Within DFT-LDA, Cu3Ni2Y2(100) (C2/m) (4.4 Å film) (remark: doubtful: it includes the strain energy of another functional's geometry) is found to have a surface energy of 1.32 J/m².
Ga3P2As(010) (Cc) (17.5 Å film) was studied in DFT (PBEsol), where its surface energy equals 0.80 J/m².